Computed values

Task: estimate the r2SCAN shifted to the HSE06 gap result for CaTi(PO4)2 (space group C2/c).
Answer: refractive index n (λ → ∞) 1.81, ε∞ 3.27, index of refraction at 589 nm 1.85, birefringence in the long-wavelength limit 0.071, double refraction for 589 nm light 0.083 and Abbe number 28

Task: estimate the r2SCAN shifted to the HSE06 gap result for YBa₂F₇ (space group C2/c, #15).
Answer: refractive index n (λ → ∞) 1.57, ε∞ 2.47, index of refraction at 589 nm 1.58, birefringence in the long-wavelength limit 0.008, double refraction for 589 nm light 0.008 and Abbe number 93

Q: What does r2SCAN+U shifted to the HSE06 gap give for CoMgO₃ (space group P1̄, #2)?
A: The refractive index n (λ → ∞) is 2.49, the ε∞ is 6.19, the index of refraction at 589 nm is 2.71, the birefringence in the long-wavelength limit is 0.271, the double refraction for 589 nm light is 0.342 and the Abbe number is 7.6.

Q: What does r2SCAN+U shifted to the HSE06 gap give for PdFeTeO₆ (space group C2, #5)?
A: The refractive index n (λ → ∞) is 2.60, the ε∞ is 6.78, the index of refraction at 589 nm is 2.34, the birefringence in the long-wavelength limit is 0.326, the double refraction for 589 nm light is 0.529 and the threshold energy for direct absorption of 1 per micrometer is 1.43 eV.

Q: What does r2SCAN shifted to the HSE06 gap give for Ba₂GdB₂O₆Cl (space group P2₁/m, #11)?
A: The refractive index n (λ → ∞) is 1.75, the ε∞ is 3.08, the index of refraction at 589 nm is 1.78, the birefringence in the long-wavelength limit is 0.067, the double refraction for 589 nm light is 0.070 and the Abbe number is 53.

Task: estimate the r2SCAN shifted to the HSE06 gap result for Ni₄ZrHf₂Sb₄ (space group I4̄2m, #121).
Answer: refractive index n (λ → ∞) 4.13, ε∞ 17.1, index of refraction at 589 nm 5.28, birefringence in the long-wavelength limit 0.048, double refraction for 589 nm light 0.147 and threshold energy for direct absorption of 1 per micrometer 1.29 eV

Task: estimate the r2SCAN shifted to the HSE06 gap result for RhPdLi₂F₈ (space group Cmmm, #65).
Answer: refractive index n (λ → ∞) 1.83, ε∞ 3.35, index of refraction at 589 nm 2.04, birefringence in the long-wavelength limit 0.362, double refraction for 589 nm light 0.600 and threshold energy for direct absorption of 1 per micrometer 2.12 eV

Task: estimate the r2SCAN shifted to the HSE06 gap result for RhNaSi₂O₆ (space group C2/c, #15).
Answer: refractive index n (λ → ∞) 1.85, ε∞ 3.41, index of refraction at 589 nm 1.89, birefringence in the long-wavelength limit 0.012, double refraction for 589 nm light 0.015 and Abbe number 30